palladium diselenide in Pa-3, no. 205, point defect Cl_Se, x_Cl = 12.5% by PBE → unit-cell edge length a 6.261 Å, mean distance between the dopant and its 4 nearest neighbours 2.723 Å, volume change per atom -0.433 %
MgGaAlO4 in Imma, no. 74 by LDA → calculated width of the largest electronic gap close to EF 3.982 eV, calculated energy of the lowest unoccupied state relative to the highest occupied state 3.982 eV
Ga2AlPAs2 in P3m1, no. 156, (11-20) surface, t_film = 6.0 Å by PBE → CBM depth below vacuum 4.84 eV
InGaPAs in R3m, no. 160 by mBJ → calculated width of the largest electronic gap close to EF 1.114 eV, calculated energy of the lowest unoccupied state relative to the highest occupied state 1.114 eV
HfSe2 in P-3m1, N substituting for Se, under -0.5% of biaxial strain in the (0001) plane, 25% N by PBE+D3(BJ) → unit-cell edge length a 3.697 Å, lattice parameter c 5.474 Å, mean distance between the dopant and its 3 nearest neighbours 2.187 Å, volume change per atom -10.16 %
AlSe in C2/m by rev-vdW-DF2 → electron effective mass 0.42 m_e
SnGeSeTe in R3m, no. 160 by r2SCAN (remark: doubtful) → hole effective mass (harmonic mean over directions) 0.186 m_e
ZrPtSe3Te in Cm, sheet, 2 layers by PBE+D3(BJ) → cleavage energy 0.46 J/m2